Computed values

## Ama2 Sr2GeSe4(100) on P42/nmc HfO2(001)
r2SCAN+rVV10 with HSE06 band edges results
hole barrier from Sr2GeSe4 into HfO2: 2.55 eV
electron barrier from HfO2 into Sr2GeSe4: -1.13 eV

## In0.4375Ga0.5625Sb/In0.125Al0.75Ga0.125Sb on GaSb(001)
HSE06 + spin-orbit coupling results
electron barrier from In0.4375Ga0.5625Sb into In0.125Al0.75Ga0.125Sb: 0.552 eV
hole barrier from In0.4375Ga0.5625Sb into In0.125Al0.75Ga0.125Sb: 0.410 eV
calculated bandgap of In0.4375Ga0.5625Sb: 0.326 eV
calculated bandgap of In0.125Al0.75Ga0.125Sb: 1.29 eV

## R-3m NaLuS2(0001) on Pnma YF3(101)
r2SCAN+rVV10 results
work of separation (WoS): 0.476 J/m^2
shortest nearest-neighbor distance across the interface: 2.28 Å
interface dipole: -1.17 eV

## TaN(10-10) (P-62m) grown on cubic ScAs(100), coincidence cell 2
r2SCAN+rVV10 results
shortest nearest-neighbor distance across the interface: 2.15 Å